DFT results

formula, space group, system, theory, maximum host-atom displacement [Å]
PdPtTe2Se2, "P3m1, no. 156", "neutral Pd self-interstitial (Pd_i), 36-atom cell", DFT (PBEsol), 0.298